Computed values

Q: What does DFT-LDA give for neutral H(i) in Zr7C2N5 (space group P-1) (28-atom cell, from the pure elements) (remark: doubtful: it includes the strain energy of another functional's geometry)?
A: The formation enthalpy is 0.84 eV.

Task: estimate the GGA-PBEsol result for CdMg2ZnS4 (space group C2).
Answer: cell volume per atom 22.2 Å^3/atom

Q: What does PET-OMat-S (machine-learned potential) give for TaWCo3 (space group Cc)?
A: The cell volume per atom is 13.0 Å^3/atom.

Q: What does SG4 give for a (001)-oriented surface of TlCdBr3 (space group Pnma) (22.8 Å film)?
A: The theoretical VBM–CBM gap is 2.84 eV.

Q: What does rMS-RPBEl give for ZrFe4Ge2 (space group P4_2/mnm)?
A: The electronic DOS in a window of about ±0.4 eV centered on the Fermi energy is 0.731 states/eV per atom, the near-E_F spin polarization is -8.30 % and the largest local magnetic moment (spin contribution) is 1.176 Bohr magnetons.

Task: estimate the HSE result for the (010) surface of AgZnGaSe3 (space group Cm) (6.0 Å film).
Answer: EA 3.71 eV

Q: What does rMS-RPBEl give for a (110)-oriented surface of Ag4TeSe5 (space group I4/m) (6.2 Å film)?
A: The electronic DOS in a window of about ±0.2 eV centered on the Fermi energy is 0.581 states/eV per atom.

Q: What does GGA-PBEsol give for In3Al3P2As4 (space group C222)?
A: The Voigt–Reuss–Hill shear modulus is 34.40 GPa, the Young's modulus (Voigt–Reuss–Hill average) is 88.26 GPa, the Hill-averaged Poisson ratio is 0.283 and the Vickers hardness predicted by an empirical model is 5.194 GPa.